Crystal	Symmetry	System	Theory	Remark	Result
OH-terminated α-cristobalite SiO2(101) with 4.9 single Si-OH groups per nm²	-	band of the Si-O stretch of OH bonded to Si (mixed with the bend of OH bonded to Si; motion of the slab's own bonds; 5 modes per cell) at the reacting site before the step O-H* + HfCp(NMe2)3 → O-Hf(NMe2)3* + CpH, slab model with a cell area of 1.6 nm²	PBEsol	such values missed their lab check in r2SCAN+rVV10	harmonic vibrational frequency (intensity-weighted average) 905 cm-1
HfO2(-111) (monoclinic, fluorinated, F coverage 18.3 nm⁻²)	-	surface O atom (bonded to 2 Hf; 3.5 Å below the adsorbate-free surface's top heavy atom) beside intact adsorbed AlMe2(OiPr), adsorbed at a surface density of 0.76 × 10¹⁴ per cm²	r²SCAN+rVV10	the surface is metastable, as it has a lower form; a bond of the surface opens	shortest O-Hf bond distance 1.90 Å; largest bond length d(O–Hf) 1.97 Å
MgZnO2 (Pmc21) with 12.5% of the Zn sites occupied by Nb (2.6×10²¹ cm⁻³)	-	ordered alloy, charge-neutral dopants repeated periodically, cell at the pristine-host r2SCAN lattice, dopant site symmetry m (Cs), spin-orbit omitted	LAK on r²SCAN geometries	not checked against measurements; the host is distorted throughout the cell; another form is close in energy, and other methods may prefer it	majority-spin VB edge shift (doped − undoped), lowest split level -0.491 eV; spectral wt. (lowest VB-edge sublevel, maj. spin) 17 %; doping-induced shift of the second-lowest level of the split valence band edge (majority spin) -0.105 eV; spectral weight of the 2nd-lowest sublevel of the split VB edge for majority spin 48 %
(0001) surface of α-Al2O3, hydroxylated with 15.3 bridging OH per nm²	-	reaction O-H* + (O)2GaEt* → (O)3Ga* + C2H6 (later ligand exchange; following O-H* + GaEt3 → O-GaEt2* + C2H6 and then O-H* + O-GaEt2* → (O)2GaEt* + C2H6; the grafted Ga is bonded to two O and one OH of the surface), computational cell spanning 1.37 nm^2	HSE06-D3(BJ)//r²SCAN+rVV10	-	energy of the slab's lowest unoccupied state relative to the vacuum level after reaction and removal of any gas-phase product -0.73 eV
single Pd adatom on the Mo(100) surface	-	-	transition-state theory on PBEsol	the same calculation in r2SCAN+rVV10 missed its lab check on barriers; probably depends on the cell's size; the prefactor is assumed, and may be tenfold off	site-exchange rate per path with a top-layer atom, 25 °C 0.0015 s⁻¹; site-exchange rate per path with a top-layer atom, 100 °C 1.8 s⁻¹; site-exchange rate per path with a top-layer atom, 250 °C 5400 s⁻¹; site-exchange rate per path with a top-layer atom, 400 °C 460000 s⁻¹
zinc-blende SiC	-	zinc on the silicon site (ZnSi), 3C polytype, charge -1, spin 1/2, about C3v symmetry, nucleus: Si with 4 C at 1.84 to 1.90 Å, 4.93 Å from the atom with the most spin, mean of 3 alike	HSE06	the isotropic part lacks core polarization	²⁹Si isotropic hyperfine coupling constant -2.81 MHz; silicon-29 dipolar hyperfine coupling constant (A∥ − A_iso)/2 -1.38 MHz
Ru	#194	random substitution of ruthenium by germanium, 3.1 defects per 100 lattice sites, static lattice, directionally averaged	LDA + Kubo-Greenwood on PBEsol geometries	-	electrical resistivity in the T → 0 limit 23.3 uOhm cm; ρ_res/c (c = defect concentration) 7.5 μΩ cm per % of sites
gas-phase reaction Sr(NEt2)2 → Sr(NEt2) + NEt2	-	-	a collision-limit estimate on PBE0-D3(BJ)	not checked against measurements	common logarithm of an upper bound on the high-pressure-limit rate constant in s⁻¹ at 400 °C -0.3
the aqueous cleavage of the Si-N bond of SiCl(OH)2-NHSiH3 (a cluster model of nitride with leftover Cl) by two HF	-	3 further explicit waters, etchant at 1 mol/L, its parts already together, associative path	ωB97M-V/SMD//B3LYP-D4	this method missed its lab check	ΔE_elec of the reactant complex vs. separated reactants -34.9 kJ/mol; electronic energy change from the isolated reactants to the first TS (silicon–fluorine bond formation and 2 hydrogen transfers) -22.4 kJ/mol; electronic energy of the first intermediate (adduct) relative to the separated reactants -61.4 kJ/mol; electronic energy change from the isolated reactants to transition state 2 (hydrogen transfer) -47.4 kJ/mol; relative electronic energy of the second intermediate (adduct, separated reactants set to zero) -90.7 kJ/mol; ΔE(TS3, Si–N cleavage) relative to isolated reactants -63.4 kJ/mol
gaseous GaCl(OH2)	-	name: aquachlorogallium	binary-encounter-Bethe (BEB) theory on G0W0 levels//ωB97X-D3(BJ)	not checked against measurements	k_ion (Maxwellian electrons, kBT = 2 eV) 3.7e-16 m³/s; k_ion (Maxwellian electrons, kBT = 3 eV) 2.7e-15 m³/s; k_ion (Maxwellian electrons, kBT = 5 eV) 1.6e-14 m³/s; k_ion (Maxwellian electrons, kBT = 10 eV) 7.4e-14 m³/s
O at the (114)[1-10] Σ9 STGB of fcc Ir	-	occupying Ir lattice sites, 3.19 solutes per nm²	r2SCAN	a lower structure may exist	nearest-neighbour O–Ir spacing (minimum) 2.08 Å; Bader-analysis charge state of the oxygen solute (negative = electrons gained) -0.92 e; segregation-induced normal expansion of the grain boundary, relative to the undecorated boundary -0.11 Å